First-principles data

Crystal, Space group, System, Method, Remark, Result
PdNi₃Sn₄, "Pm, No. 6", +2% isotropic strain within the (100) plane, DFT (LDA), doubtful, E(ε) − E(0) 4.160 meV/atom
Na₃CaBiSe₄, "P4̄3m, No. 215", -, DFT-PBE, -, CBM effective mass 0.61 m_e
HgBe₃S₂Se₂, "Pmm2, No. 25", -2% isotropic strain within the (010) plane, DFT-PBEsol, -, CBM effective mass 0.27 m_e
NbCo₃, "Pm3̄m, No. 221", in the NbRu₃ lattice, DFT-PBEsol, -, B_0 83 GPa
RuCu, "P4/mmm, No. 123", -, revPBE, -, mean atomic volume 13.4 Å^3/atom
ScLuO₃, "P3m1, No. 156", -, SevenNet-0 (machine-learned potential), -, elastic constant C11 258.6 GPa; elastic constant C12 169.1 GPa; elastic constant C13 114.7 GPa; elastic constant C33 168.9 GPa; elastic constant C44 73.39 GPa
YGe₂SbTe₅, "P3m1, No. 156", "ordered, space group P3m1, 10% unlike pairs", DFT-r2SCAN, -, density of states N(E) averaged over approximately E_F ± 0.4 eV 0.484 states/eV per atom
LuPtBi, "P4/nmm, No. 129", -, optB86b-vdW, doubtful: it includes the strain energy of another functional's geometry, relative energy vs. F4̄3m ordering 228.0 meV/atom